At the DFT (r2SCAN) level, GaOsThY [#38] shows an EFG tensor eigenvalue V_zz for Ga of 0.57 ×10²¹ V/m², a η of the EFG at Ga of 0.99, a magnitude of the Ga quadrupole coupling constant of 2.35 MHz and a highest zero-field quadrupole resonance frequency of the Ga nuclei of 1.36 MHz.
At the DFT (r2SCAN) level, Sn3ZnIr2Ba2 [#8] shows an EFG tensor eigenvalue V_zz for Zn of 10.1 ×10²¹ V/m², a η of the EFG at Zn of 0.10, a magnitude of the Zn quadrupole coupling constant of 29.9 MHz and a highest zero-field quadrupole resonance frequency of the Zn nuclei of 8.95 MHz.
At the DFT (r2SCAN) level, CuNiSc2C [#123] shows an EFG tensor eigenvalue V_zz for C of -1.10 ×10²¹ V/m² and a η of the EFG at C of 0.00.
According to r2SCAN+rVV10, C7H4IN [#14] has an EFG tensor eigenvalue V_zz for N of -7.99 ×10²¹ V/m², a η of the EFG at N of 0.11, a magnitude of the N quadrupole coupling constant of 3.95 MHz, a highest zero-field quadrupole resonance frequency of the N nuclei of 3.07 MHz, an EFG tensor eigenvalue V_zz for I of 109 ×10²¹ V/m² and a η of the EFG at I of 0.10.